According to DD-PBE0 on HSE06 geometries, a Mn-for-Hf substitution (Mn_Hf) in m-HfO2 (charge -1, spin 2, about C1 symmetry, nucleus: Hf with 7 O at 2.04 to 2.25 Å, 3.1 Å from the atom with the most spin) (remark: hardly checked against measurements for such a metal; the isotropic part lacks core polarization) has an isotropic ¹⁷⁷Hf hyperfine coupling a of 4.91 MHz and an axial ¹⁷⁷Hf hyperfine coupling b (A∥ = a + 2b) of 0.29 MHz.